DFT results

TaVC2 (P4mm) | DFT (LDA) | theoretical band gap 0.0 eV